Calculations on gaseous AlMe2(OMe) (name: methoxodimethylaluminium) with ωB97M-V without VV10//ωB97X-D3(BJ) yield an electric dipole moment of 0.97 D.